compound & symmetry & theory & result \\
\hline
C14H16B2FeO4 & C2/m & r2SCAN+rVV10 & per-atom electron population of the occupied Fe(3d) states 6.7; iron 3d band centre (filled states only, valence band top at zero) -0.58 eV; per-atom electron population of the occupied H(1s) states 0.7; hydrogen 1s band centre (filled states only, valence band top at zero) -6.62 eV; per-atom electron population of the occupied B(2p) states 1.3; boron 2p band centre (filled states only, valence band top at zero) -5.78 eV \\
MgSr₂ & P4/mmm, #123 & r2SCAN meta-GGA & volume-specific absorption cross-section σ_abs/V of a small sphere in H₂O (400–700 nm) 49 μm²/μm³; volume-specific absorption cross-section σ_abs/V of a small sphere in H₂O (700–1350 nm) 7.2 μm²/μm³ \\
FeNpO₆Rb₂ & Fm3̄m, #225 & r2SCAN+U & cell volume per atom 14 Å3/atom \\
Cd₂Sr & Imma, #74 & r2SCAN meta-GGA & Sr 4d partial density of states at the Fermi level per eV per Sr atom 0.86; Cd 4d partial density of states at the Fermi level per eV per Cd atom 0.005 \\
BrI₂NaSr & P2₁/m, #11 & r2SCAN+rVV10 & hole effective mass along the b axis 1.7 m_e; effective mass of holes normal to the (100) plane 2.0 m_e; hole effective mass along the c axis 31 m_e \\
HfMg₆Y & Cmmm, #65 & r2SCAN meta-GGA & CIE 1976 lightness 80; colour parameter a* 2; CIELAB b* (+ yellow, − blue) 1; CIELAB chroma C* 2 \\
GaGeRh₄Zn₂ & P4/mmm, #123 & r2SCAN meta-GGA & imaginary part of the interband dielectric function at 3 eV 13; imaginary part of the interband dielectric function at 5 eV 4.5 \\
AsCdCsS₃ & P2₁/c, #14 & r2SCAN+rVV10 & electron effective mass along b 1.4 m_e; electron effective mass at 15° from the c axis 1.9 m_e; electron eff. mass (15° off the (100) normal) 4.0 m_e \\